Computed values

According to DFT (PBEsol), the band of the C-Si stretch of SiH2 bonded to C and Cl (mixed with the Si-C stretch of C bonded to four Si; one mode per cell) at the reacting site after the step SiH2Cl2(g) → SiH2Cl* + Cl* (at the two atoms of one dimer (bare Si and bare C)) on (2×1) Si(001) with H termination everywhere else (2.4 nm² cell) (remark: the product may have lower forms) has a harmonic wavenumber of 769 cm-1.
At the r2SCAN+rVV10 on r2SCAN geometries level, cleavage fracture on a (111) plane decorated with Mg_Ir substitutional defects in Ir (space group Fm$\bar{3}$m) (3.91 Mg per nm² or 1 per 4 primitive cells of the plane, neutral cell, cut between atomic planes 2.22 Å apart) (remark: the same calculation in r2SCAN missed its lab check) shows a change in the relaxed work of separation per Mg atom (its segregation energy from the crystal to the new surface, negative if it embrittles) of -0.40 eV and a relative change in the relaxed work of separation (from the pure crystal's) of -4.3 %.
According to DD-PBE0 on HSE06 geometries, the $\mathrm{Cl_{O}}$–$\mathrm{Mg_{Zr}}$ complex in monoclinic ZrO$_{2}$ (charge 0, spin 1/2, on the O site with 3 Zr at a mean 2.09 Å, about C1 symmetry, nucleus: O with 2 Zr at 2.14 to 2.15 Å and 1 Mg at 2.33 Å, with the most spin) (remark: this charge is never the stable one) has an isotropic ¹⁷O hyperfine coupling a of -42.2 MHz, an axial ¹⁷O hyperfine coupling b (A∥ = a + 2b) of -116 MHz, a quadrupole coupling eQVzz/h of ¹⁷O of -13.3 MHz and a net spin on the atom (in its Voronoi cell) of 0.754 electrons.
According to r2SCAN+rVV10, ferroelectric orthorhombic (Pca2_1) ZrO$_{2}$ with 1.56% uncompensated oxygen vacancies (per O site) ((111) film at +2% biaxial strain, Zr32O63 cell, uniform polarization reversal with oxygen crossing the cation planes, through Pbcm) (remark: not checked against measurements) has a switching barrier of 143.5 meV per formula unit, an energy of the reversed state relative to the start, with the dopants left in place of -0.3 meV per formula unit, a spontaneous polarization (half the charge switched along c) of 69.8 μC/cm² and a spontaneous polarization (normal to the film) of 39.8 μC/cm².
At the RPBE level, a single Al adatom at a B-type step on Al(111) with Ti in every other edge site (remark: the same calculation in r2SCAN+rVV10 missed its lab check on metal adatoms; the slab's magnetism may be an artefact; the added element's arrangement is assumed) shows an adsorption energy at the step's foot, from the free atom (negative if bound) of -3.166 eV.
At the r2SCAN with semicore states level, a Ga atom (bonded to 4 O at 1.83 to 1.87 Å) in a-GaZnO (Ga:Zn = 1:2) (defect-free, quenched sample 6) (remark: such values missed their lab check; a learned potential made the glass) shows a quadrupole coupling C_Q of ⁷¹Ga of 16.7 MHz.
According to PBEsol ΔSCF on r2SCAN+rVV10 geometries, a Cl atom (in Cl4Ta; bonded to Ta, and to Ti of the surface; Cl-Ta 2.43 Å, Cl-surface Ti 2.43 Å; one of 2 alike) of reacted TaCl5 (split into Cl4Ta (on Si and Ti) and Cl (on Ti)) on bare C54-TiSi2(001) (coverage 0.64 per nm²) (remark: not checked against measurements; the thin slab distorts; the surface is metastable, as it has a lower form; other products may be lower) has a core-level Cl 2p3/2 binding-energy shift (relative to Cl bonded to Ta in gaseous TaCl5, a mean over 5 such atoms, after adding the adsorbate-free surface's work function) of -2.72 eV.
According to ωB97X-D3(BJ), the gas-phase insertion RhCl(CO)2 + GeH2 → Rh(GeH2Cl)(CO)2 has a Rh-Cl distance (reacting bond in the first reactant) of 2.24 Å, a Rh-Cl Mayer bond order (reacting bond in the first reactant) of 0.84 and a Hirshfeld charge on the Rh in the first reactant of 0.27 e.
According to r2SCAN+rVV10, the band of the Si-O stretch of OH bonded to Hf and Si (one mode per cell) at the reacting site before the step O-HfCl3* + H → O-HfCl2* + HCl (earlier: HfCl4 binds at O-H and loses Cl as HCl) on α-cristobalite SiO$_{2}$(101) surface with 4.9 single silanol groups per nm² (1.6 nm² cell) has a mean length of the stretching bonds of 1.675 Å and a Cartesian force constant between the bond's two atoms (along the bond) of 18.7 eV/Å².
At the one-shot HSE06 on r2SCAN+rVV10 orbitals and geometries level, a free-standing TiO$_{2}$(110) thin film (rutile, P42/mnm, 6 cation layers) (2×1 cell, bare, doped with 1 Ca for Ti and 1 O vacancy per 38 Å² cell, dopants in the outermost cation layer) (remark: not checked against measurements; the k-mesh can miss a band edge) shows an ionisation energy (face near the dopants) of 7.30 eV and an ionisation energy (far face) of 8.32 eV.
At the r2SCAN meta-GGA level, $\mathrm{Hf_{Ti}}$ in TiSi (space group Pnma) (remark: not checked against measurements) shows a solution energy (against bulk Hf and bulk Ti) of 0.07 eV.
At the transition-state theory on HSE06-D3(BJ)//r2SCAN+rVV10 level, the reaction O-H* + MoCl5 → O-MoCl4* + HCl (first ligand exchange) on monoclinic HfO$_{2}$($\bar{1}$11) ALD starting surface with 2.3 terminal hydroxyls and 2.3 bridging hydroxyls (OH) per nm² (1.31 nm² cell) (remark: r2SCAN+rVV10 missed its lab check on barriers; a higher saddle may lie on the way; a lower path may exist; other bonds change too) shows a log10 of the rate constant of crossing the barrier in s⁻¹ (from the adsorbed state, 100 °C) of -2.7, a log10 of the rate constant of crossing the barrier in s⁻¹ (from the adsorbed state, 200 °C) of 0.7, a log10 of the rate constant of crossing the barrier in s⁻¹ (from the adsorbed state, 300 °C) of 3.0 and a log10 of the rate constant of crossing the barrier in s⁻¹ (from the adsorbed state, 400 °C) of 4.6.
At the rev-vdW-DF2//r2SCAN+rVV10 level, the reaction NH2* + H2O2 → OOH* + NH3 (surface group's replacement) on amorphous Si3N4 with 4.3 NH2 and 4.3 NH per nm² (1.16 nm² cell) (remark: not checked against measurements; its edge-sharing tetrahedra may be unusually reactive; one patch of a glass that a learned potential made) shows an activation barrier (from the adsorbed state) of 1.04 eV, a transition-state energy (relative to the separated reactants) of 0.04 eV and a reverse barrier (from the adsorbed products) of 0.82 eV.
According to r2SCAN meta-GGA, a Ga atom (with a share of the trapped electrons; neighbours O at 1.90 and 1.95 Å; H at 1.68 Å; nearest metal Ga at 2.47 Å; 1.2 Å from the defect) at an O vacancy with one H 2.4 Å away (charge -1; as H on metal; the missing O was bonded to 4 Ga; the metals nearest to the vacant site are Ga at 1.2 Å, Ga at 1.5 Å, Ga at 3.2 Å, Ga at 3.4 Å and Ga at 3.4 Å) in Ga$_{2}$O$_{3}$ with an amorphous structure (remark: a learned potential made the glass; metals trap two of the electrons) has a gain of s electrons in the atom's sphere (relative to the same atom without the defect) of 0.17.
At the rev-vdW-DF2 level, a cluster of 4 Ti atoms on a MoSe$_{2}$ monolayer (unreacted with the surface) (remark: the same calculation in r2SCAN+rVV10 missed its lab check; rests on an intact structure that is metastable against reacting with the surface) shows an energy of the heaped or upright form less the flat-lying form of -0.40 eV.
At the r2SCAN+rVV10//rev-vdW-DF2 level, adsorbed CH$_{2}$NC on the Al/Cu-terminated (001) facet of the η2 phase of CuAl (lattice parameters a > c > b) (remark: the same calculation in rev-vdW-DF2 missed its lab check) shows a formation energy (against CH4(g), NH3(g) and H2(g)) of 3.63 eV.
At the harmonic transition-state theory on r2SCAN+rVV10//rev-vdW-DF2 level, the reaction AlCpI2* → AlI2* + (Cp)* on Al/Cu-terminated θ-CuAl2(101) (remark: the same calculation in rev-vdW-DF2 missed its lab check on barriers) shows a log10 of the forward rate constant in s⁻¹ (200 °C) of 6.1, a log10 of the forward rate constant in s⁻¹ (300 °C) of 7.2, a log10 of the forward rate constant in s⁻¹ (400 °C) of 7.9, a log10 of the backward rate constant in s⁻¹ (300 °C, per site at unit coverages) of 9.0 and a log10 of the reaction probability per collision from the gas (300 °C) of 0.0.
At the r2SCAN meta-GGA level, Co in place of an interfacial Al atom in the Al$_{3}$Sc(111)/Ti(0001) coincidence cell (substituting for Al 3.6 Å from the interface plane, one solute atom per 0.87 nm², matched at 1:4 surface cells, rotated by 0°, Ti strained by -1.6% and -1.6%) (remark: not checked against measurements; an idealized interface, with no sites tried inside the Ti) shows a segregation energy from a substitutional site in bulk Al3Sc (negative if bound) of 0.15 eV.
At the HSE06 ΔSCF on r2SCAN+rVV10 geometries level, a surface Al atom (bonded to F and 3 O, and to O of the adsorbate; 1.5 Å below the adsorbate-free surface's top heavy atom) beside intact adsorbed AlMe2(OiPr) on amorphous Al2O3 with 7.2 F per nm² (coverage 0.90 per nm²) (remark: its lab check passed, but had no case like this; one small patch, and a learned potential made the glass; the surface is metastable, as it has a lower form; its calibration, in a metal, may not carry over; a bond of the surface opens) shows a core-level Al 2p3/2 binding energy (from the vacuum level of the adsorbate-free surface, calibrated to one measured line) of 81.59 eV.
At the r2SCAN meta-GGA level, Be_i at the 90° As-core Shockley partial in BAs (space group F$\bar{4}$3m) (Burgers vector 1/6⟨112⟩, line along ⟨110⟩, glide plane (111), core structure: glide set, with the double-period reconstruction, one defect per 13.5 Å of line) (remark: not checked against measurements) shows a transition level above the bulk valence band (+2/+1, in the bulk) of 0.86 eV and a transition level above the bulk valence band (+1/0, in the bulk) of 1.22 eV.
According to HSE06 hybrid DFT, the $\mathrm{Mg_{Ga}}$–$\mathrm{Zn_{Ga}}$ complex in wurtzite GaN (charge -1, spin 1/2, about C1 symmetry, nucleus: Mg with 4 N at 2.01 to 2.10 Å, part of the defect, 2.1 Å from the atom with the most spin) has a quadrupole coupling eQVzz/h of ²⁵Mg of 8.75 MHz, a field-gradient asymmetry η of 0.37, a net spin on the atom (in its Voronoi cell) of 0.015 electrons, a net s spin on the atom (in its PAW sphere) of -0.001 electrons, a net p spin on the atom (in its PAW sphere) of 0.004 electrons and a net d spin on the atom (in its PAW sphere) of 0.004 electrons.
According to r2SCAN on HSE06 geometries, the $\mathrm{S_{O}}$–$\mathrm{V_{Zn}}$ complex in B4 ZnO (charge +1, spin 1/2, about C1 symmetry, nucleus: Zn with 4 O at 1.94 to 1.98 Å, 3.57 Å from the atom with the most spin) (remark: the sign means little, as η is near 1) has a quadrupole coupling eQVzz/h of ⁶⁷Zn of -4.04 MHz.
According to rev-vdW-DF2 with HSE06 band edges, $\mathrm{P_{i}}$ in B1 PbS (with the pure elements as reservoirs) (remark: a lower state may be missing; not checked against measurements) has a formation energy with Fermi level in mid gap of 2.45 eV and a most stable charge with Fermi level in mid gap of -1 e.
According to DFT (PBEsol), Pca21-phase HfO$_{2}$ with calcium on 3.12% of its cation sites, 1.56% of its O sites vacant to compensate and a further 3.12% vacant without compensation (stress-free, one quasi-random Hf31CaO61 cell, single domain, axis 1 the long one and 3 along the polarization as counted from fluorite) (remark: not checked against measurements) has an elastic constant C11 of 362 GPa, an elastic constant C22 of 366 GPa, an elastic constant C33 of 360 GPa, an elastic constant C23 of 125 GPa, an elastic constant C13 of 117 GPa and an elastic constant C12 of 146 GPa.